{"formula": "rhombohedral Cu3 Mg2 O6 Sb1", "sg": "R-3c", "xc": "r2SCAN+rVV10", "mean atomic volume [Å^3/atom]": 12}
{"formula": "orthorhombic Mo2 O6 Th1", "sg": "Pnma", "xc": "r2SCAN+U", "mean atomic volume [Å^3/atom]": 13}